Task: estimate the PBEsol at r²SCAN's lattice result for $\mathrm{S_{O}}$ in ordered Hf$_{0.5}$Zr$_{0.5}$O$_{2}$ (Pc) (orthorhombic (polar), (001) planes occupied alternately by Hf and Zr, defect charge +2, O site with CN = 3, C1 local symmetry).
Answer: length of the defect's S-O bond 1.702 Å